Calculated properties

SevenNet-0 (machine-learned potential) run on GaBSb2 [R3m] (remark: without LO-TO splitting) finished: highest optical phonon frequency at Γ = 485 cm^-1
r2SCAN meta-GGA run on kesterite Cu2ZnGeTe4, ε_biax = +0.8% in the (001) plane finished: lattice parameter along the a axis = 6.070 Å, unit cell dimension c = 11.89 Å, volumetric mass density = 5.881 g/cm³, avg. NN distance r_NN = 2.585 Å, shortest Zn–X distance (X in the first shell) = 2.643 Å, largest Zn–ligand distance in the first coordination shell = 2.643 Å; vs observed: unstrained Cu2ZnGeTe4 (stannite, I-42m): density = 6.067 g/cm³ (300 K, X-ray)
DFT (PBEsol) run on NiFe [P-6m2] finished: ħω_p,c = 5.169 eV, direction-averaged ρλ = 6.617 10⁻¹⁶ Ω m², (ρλ)_ab = 6.098 10⁻¹⁶ Ω m², ρλ along the c-axis = 7.976 10⁻¹⁶ Ω m²
DFT (PBEsol) run on ZrSeTe, two-dimensional (2D) nanosheet, -3% in-plane biaxial strain (remark: doubtful) finished: vacuum work function = 4.89 eV